First-principles data

With GLLB-SC, we obtain for ordered MgSe<sub>0.5</sub>Te<sub>0.5</sub> (R3m, rhombohedral) (-3.6% biaxial strain in (0001), no Poisson relaxation) a computed smallest direct gap of 3.590 eV.
Calculations on O4 Rb1 Se1 (P-1, triclinic) with PBEsol+D3 yield a computed smallest direct gap of 3.344 eV.
With r²SCAN, we obtain for P3 Pb1 Sb1 Sn2 Zn1 (P1, triclinic) (ε<sub>biax</sub> = -0.5% in the (100) plane) a computed smallest direct gap of 0.795 eV.
Calculations on Ca1 Mg1 O2 (R-3m, rhombohedral) with HSE06 yield a computed smallest direct gap of 5.986 eV.
With HSE06, we obtain for Ba1 Cu1 S3 Y1 (Cmcm, orthorhombic) a computed smallest direct gap of 2.407 eV.
With HSE06, we obtain for B1 Ca1 N3 Sr2 (P4/mmm, tetragonal) a computed smallest direct gap of 1.748 eV.
With HSE06, we obtain for Ba1 F1 K1 S1 (P4/nmm, tetragonal) a computed smallest direct gap of 3.793 eV.
Calculations on ordered Zr<sub>0.5</sub>Ti<sub>0.5</sub>S<sub>3</sub> (Pm, monoclinic) with rVV10 yield a computed smallest direct gap of 0.681 eV.
With HSE06, we obtain for ZnSiSb2 (I-42d) (+0.5% biaxial strain in the (100) plane) a computed smallest direct gap of 1.262 eV, an energy relative to the unstrained cell of 0.403 meV/atom and a mean in-plane stress, positive in tension of 0.464 GPa.
With r2SCANh, we obtain for Sr2ZrPbO6 (Pm) a computed smallest direct gap of 3.234 eV.
Calculations on Cs2 Pt3 Te4 (Fmmm, orthorhombic) with mTASK yield a computed smallest direct gap of 1.841 eV.
Calculations on Li1 Mg3 O4 Tl1 (Cm, monoclinic) with DD-r2SCANH+SOC yield a computed smallest direct gap of 4.748 eV.